## amorphous Ta2O5 with 4.7 OH per nm², O atom (in C6H19N3OTa; bonded to H and Ta; accepting an H bond from O, donating an H bond to O) of the adsorbed product of the step O-Ta(NMe2)4* + H2O → O-Ta(NMe2)3(OH)* + HNMe2 (earlier: Ta(NMe2)5 binds at O-H and loses NMe2 as HNMe2), coverage 0.79 per nm²
r2SCAN ΔSCF on r2SCAN+rVV10 geometries results
remark: not checked against measurements; one small patch, and a learned potential made the glass; the surface is metastable, as it has a lower form; the product may have lower forms
O 1s binding energy shift relative to O bonded to 2 H in gas-phase H2O: -3.92 eV
initial-state component of the O 1s binding energy shift with respect to O coordinated by 2 H atoms in gaseous H2O: -0.48 eV
O 1s final-state shift (screening part only) vs. O bonded to 2 H in H2O(g): -3.44 eV

## all-amorphous Al2O3-on-InGaZnO4 stack, O atom (bonded to 1 Ga at 1.89 Å, 2 Zn at 2.05 to 2.06 Å and 1 In at 2.29 Å; 2.5 Å from the defect's centre; 5.7 Å into the amorphous InGaZnO4 from the other interface) at an O vacancy (charge 0; 6.4 Å into the amorphous InGaZnO4 from the interface) in a stack
PBEsol ΔSCF on HSE06 geometries results
remark: atoms' shifts narrowly missed their lab check; one small model of the interface
oxygen 1s binding energy minus its average over the interior of the amorphous InGaZnO4 lacking the defect: 0.14 eV
O 1s binding energy shift due to initial-state effects, relative to the line averaged over the interior of the amorphous InGaZnO4 before the defect is introduced: 0.35 eV
final-state shift ΔEFS(O 1s) vs. the mean line inside a-InGaZnO4 without the defect: -0.21 eV

## amorphous ternary oxide containing indium and zinc in a mole ratio of 5 to 1, O atom (neighbours In at 2.08 Å (which has 5 O), Zn at 2.11 Å (4 O), In at 2.20 Å (5 O), In at 2.36 Å (6 O); 2.85 Å from the defect) at an O vacancy (charge 0; the missing O was bonded to 2 In and 1 Zn; nearest metals Zn at 1.7 Å, In at 2.1 Å, In at 2.5 Å, Zn at 2.7 Å and In at 3.0 Å)
LAK ΔSCF on r2SCAN geometries results
remark: not checked against measurements; a learned potential made the glass; it may ionize in a larger cell
O 1s XPS binding energy shift vs. the mean over O atoms in the defect-free film: 0.25 eV

## a-SiO2-coated a-InGaZnO4 (model structure 2), O atom (bonded to 1 H at 0.97 Å, 2 Zn at 2.00 to 2.10 Å and 1 In at 2.24 Å; bonded to the added H; 2.6 Å into the amorphous InGaZnO4 from the interface) at an O vacancy with added H and F (charge +2; 0.9 Å into the amorphous InGaZnO4 from the interface) in a stack
HSE06 ΔSCF results
remark: atoms' shifts narrowly missed their lab check; one small model of the interface
O 1s core-level shift relative to the same atom in the defect-free structure: 3.16 eV

## amorphous InGaZnO_x (In/Ga/Zn molar ratio 10/1/1), O atom (of a hydroxyl; neighbours In at 2.20 Å (which has 4 O), Zn at 2.30 Å (5 O), In at 2.37 Å (6 O); H at 0.976 Å; 0.98 Å from the defect) at interstitial H (charge -1; as a hydroxyl; nearest metals Ga at 2.7 Å, Zn at 2.7 Å, In at 2.8 Å, In at 3.0 Å and In at 3.2 Å)
r2SCAN ΔSCF results
remark: a learned potential made the glass; it may ionize in a larger cell; metals trap two of the electrons, and in HSE06 such forms are almost never as stable as charge +1; includes a lasting rearrangement of the glass; without the cell's charged background, about 0.2 eV higher per unit of positive charge
O 1s XPS binding energy shift vs. the mean over O atoms in the defect-free film: 0.92 eV

## hydroxylated h-La2O3(0001) with 10.0 OH nm⁻², O atom (in C5H7O2; bonded to C, and to La of the surface) of reacted acetylacetone (enol) (split into C5H7O2 (on La) and H (on O)), adsorbate coverage of 0.83 per nm²
r2SCAN ΔSCF on r2SCAN+rVV10 geometries results
remark: its lab check passed, but had no case like this; one of several forms of this termination; the surface is metastable, as it has a lower form; the substrate's O line converged slowly; other products may be lower; a little less sure, as it converged slowly
O 1s core-level shift with respect to the substrate line: 3.01 eV
final-state component of the O 1s CLS (referenced to the substrate line): 1.09 eV

## α-cristobalite SiO2(101) with 4.9 single silanols per nm², O atom (in CoHO2; bonded to H and O) of the adsorbed product of the step O-Co(C5H5)* + H2O2 → O-Co(OOH)* + CpH (earlier: CoCp2 binds at O-H and loses Cp as CpH), coverage 0.61 per nm²
HSE06 ΔSCF on r2SCAN+rVV10 geometries results
remark: not checked against measurements; the product may have lower forms
BE(O 1s) − BE(O 1s of O bonded to H and O in gaseous H2O2): -2.29 eV

## amorphous ternary oxide containing gallium and zinc in a mole ratio of 5 to 1, O atom (neighbours Ga at 1.92 Å (which has 5 O), Ga at 1.96 Å (5 O), Zn at 1.96 Å (4 O), Zn at 2.18 Å (4 O); 2.53 Å from the defect) at interstitial H (charge -1; as H on metal; nearest metals Zn at 1.7 Å, Ga at 1.7 Å, Zn at 2.8 Å, Ga at 3.1 Å and Ga at 3.1 Å)
HSE06 ΔSCF on r2SCAN geometries results
remark: not checked against measurements; a learned potential made the glass; usually not the lowest form at this charge; without the cell's charged background, about 0.2 eV higher per unit of positive charge
O 1s XPS binding energy shift vs. the mean over O atoms in the defect-free film: -0.90 eV